DFT results

r²SCAN gives a Zn atom (bonded to 4 O at 1.96 to 2.01 Å) in amorphous InGaZnO4 (cooled at 270 K/ps) (defect-free, quenched sample 6) (remark: such values missed their lab check; a learned potential made the glass) a C_Q(⁶⁷Zn) of 24.5 MHz and an asymmetry ηQ of the quadrupole coupling tensor of 0.60.